Calculated properties

HSEsol predicts that a (100)-oriented surface of orthorhombic Cu₂SiS₃ (Cmc2₁, No. 36) (10.8 Å thick layer) (remark: doubtful: it includes the strain energy of another functional's geometry) has a surface energy per unit area of 0.24 J/m².
DFT-HSE06 gives a (112̄0)-oriented surface of hexagonal Ni₆In₂SnSb (P6̄m2, No. 187) (8.3 Å thick layer) (remark: doubtful: it includes the strain energy of another functional's geometry) a surface energy per unit area of 1.21 J/m².
DFT (LDA) gives a (100)-oriented surface of tetragonal In₅PAs₂Sb₂ (I4̄m2, No. 119) (6.6 Å thick layer) (remark: doubtful: it includes the strain energy of another functional's geometry) a surface energy per unit area of 0.64 J/m².
SevenNet-l3i5 (machine-learned potential) predicts that the (010) surface of TiCu2 (Cmcm) (4.5 Å film) has a surface energy per unit area of 1.48 J/m².
DFT-PBEsol gives a (100)-oriented surface of tetragonal TiCu₈ (I4/mmm, No. 139) (7.7 Å thick layer) a surface energy per unit area of 1.81 J/m².
r2SCAN+D3(BJ) gives a (001)-oriented surface of tetragonal Ba₂HfO₄ (I4/mmm, No. 139) (13.3 Å thick layer) a surface energy per unit area of 0.74 J/m².
r2SCAN+SOC gives a (110)-oriented surface of tetragonal LaRhGe (I4₁md, No. 109) (4.6 Å thick layer) (remark: doubtful: it includes the strain energy of another functional's geometry) a surface energy per unit area of 1.09 J/m².
PET-OMAD-S (machine-learned potential) gives a (010)-oriented surface of orthorhombic RbC (Pnma, No. 62) (11.7 Å thick layer) a surface energy per unit area of 0.25 J/m².